DFT results

cubic purple gold in Fm-3m, #225, Cl-on-Al substitution by PBEsol + defect scattering theory (remark: not checked against measurements; spin-orbit coupling would change it) => residual resistivity increase per at.% of defects, dilute limit 15.7 μΩ cm per at.%
tetragonal KNbO3 with a 180° domain wall parallel to (100), under -3% biaxial strain in the plane normal to the polar axis by r2SCAN meta-GGA (remark: the same calculation in r2SCAN+rVV10 missed its lab check) => domain wall width 2ξ from a tanh fit 2.0 angstrom
a-HfO2 surface at a coverage of 6.7 F atoms per nm², band of the antisymmetric Hf-F stretch of F bonded to two Hf (mixed with the skeletal bend at Hf bonded to five F and O; one mode per cell), 1.2 nm² supercell by r²SCAN+rVV10 (remark: not checked against measurements; one small patch, and a learned potential made the glass) => I_IR per cell (E ⊥ surface) 2.6 km/mol
CH3CHNCH3* dissociation into CH3CNCH3* + H* on ScSi(010) (Sc/Si termination, c < a < b setting) by harmonic transition-state theory on r²SCAN+rVV10//rev-vdW-DF2 (remark: the same calculation in rev-vdW-DF2 missed its lab check on barriers; the program warned about an electronic state) => log10 k_f(200 °C) in s⁻¹ 7.0, log10 k_f(300 °C) in s⁻¹ 8.1, log10 k_f(400 °C) in s⁻¹ 8.9, log10 of the reverse reaction rate per site in s⁻¹ at unit coverages and 300 °C 6.4, log10 of the fraction of gas-phase collisions with the surface that lead to reaction at 300 °C 0.0
a-In–Ga–Zn–O with cation ratio In:Ga:Zn = 4:2:3, O atom (bonded to 1 In and 2 Ga; 2.41 Å from the defect) at interstitial H (charge -1; as H on metal; nearest metals In at 1.7 Å, In at 2.1 Å, Zn at 2.9 Å, Ga at 3.0 Å and In at 3.1 Å) by r2SCAN meta-GGA (remark: such values missed their lab check; a learned potential made the glass; usually not the lowest form at this charge) => ¹⁷O NMR quadrupolar coupling parameter C_Q 4.30 MHz, electric-field-gradient (EFG) asymmetry η 0.15
loss of one H from AlH3(N(CH3)3)* to form AlH2(N(CH3)3)* and H* on rhodium (111) by r²SCAN+rVV10//rev-vdW-DF2 (remark: the same calculation in rev-vdW-DF2 missed its lab check; it probably has a faster way to split; the slab's lower magnetic state isn't used) => forward barrier E_a,fwd, referenced to the adsorbed reactant 0.06 eV, E_TS relative to the gas-phase reactant -4.59 eV
HCl-treated ZnO(10-10) (wurtzite, bare before treatment, 8.9 molecules adsorbed per nm²), removal of one surface atom as ZnCl2(g), surface unit cell of 1.34 nm² by rev-vdW-DF2//r²SCAN+rVV10 (remark: not checked against measurements; a rebuilt layer, which a real surface needn't reach; an upper bound) => energy of removal at the most favourable site found, using surface ligands where any are needed 1.66 eV
low-density amorphous structure of InGaZnO4 at 5.53 grams per cubic centimetre, O atom (bonded to 4 In at 2.09 to 2.21 Å), melt-quench model no. 7, without defects by r²SCAN with semicore states (remark: such values missed their lab check; a learned potential made the glass) => ¹⁷O NMR quadrupolar coupling parameter C_Q -1.59 MHz
an adlayer of acac on Si-terminated CoSi2(111), 1.49 nm² cell, acac: acetylacetonate by r²SCAN+rVV10//rev-vdW-DF2 (remark: not checked against measurements; the surface itself rearranges; the thin slab's top layer has slid) => ΔE_f per adsorbate at θ = 4.7 nm⁻² (ref. CH4(g), H2O(g), H2(g)) 5.14 eV, ΔE_f per adsorbate at θ = 5.4 nm⁻² (ref. CH4(g), H2O(g), H2(g)) 5.47 eV
Nb7P4 in C2/m, r2SCAN structure, axes b < c < a by DFT (PBEsol) => average Fermi velocity 2.83 ×10⁵ m/s
gas-phase dissociation SiCl(OMe)2⁻ → SiCl(OMe)⁻ + OCH3 by ωB97M-V//ωB97X-D3(BJ) (remark: not checked against measurements) => dissociation energy at 0 K 4.50 eV
amorphous WO3 with 4.1 OH per nm² (a model of tungsten's native oxide), bis(acetylacetonato)dicarbonylruthenium adsorbed, 1.46 nm² cell by rev-vdW-DF2//r²SCAN+rVV10 (remark: not checked against measurements; one patch of a glass that a learned potential made) => adsorption energy for molecular (undissociated) adsorption, negative if favorable -1.05 eV
Ru(0001) (clean surface), surface Ru atom (bonded to 9 Ru, and to Nb of the adsorbate; 0.1 Å below the adsorbate-free surface's top heavy atom) beside intact adsorbed NbCl5, adsorption density 0.99 nm⁻² by r²SCAN ΔSCF on r²SCAN+rVV10 geometries (remark: its lab check passed, but had no case like this) => Fermi-referenced Ru 3d5/2 XPS binding energy calibrated to a single measured peak 279.63 eV, Ru 3d5/2 binding energy shift relative to the substrate peak -0.36 eV, ΔBE_initial(Ru 3d5/2) vs. substrate peak -0.41 eV, final-state (screening) contribution to the Ru 3d5/2 binding energy shift from the substrate line 0.05 eV
gas-phase ligand exchange MoH2Cp2 + AlCl3 → MoHCp2Cl + AlHCl2 by ωB97M-V//ωB97X-D3(BJ) (remark: not checked against measurements; the saddle lies below the separated products) => Δ‡H at 298 K (singlet PES, referenced to separated reactants) 23.1 kJ mol⁻¹
bare RuAl(110) surface, C atom (in CH3; bonded to 3 H, and to Al and 2 Ru of the surface) of reacted Pt(MeCp)Me3 (split into C8H12Pt (on Al and Ru), CH3 (on Al and Ru) and H (on Ru)), adsorption density 1.00 nm⁻² by r²SCAN ΔSCF on r²SCAN+rVV10 geometries (remark: its lab check passed, but had no case like this; other products may be lower) => Fermi-referenced C 1s XPS binding energy calibrated to a single measured peak 284.15 eV
gas-phase dissociative electron attachment e⁻ + Te(SiMe3)Cl → TeCl⁻ + SiMe3 by PBE0-D3(BJ)//ωB97X-D3(BJ) (remark: not checked against measurements) => thermodynamic energy threshold E_thr at 0 K 0.57 eV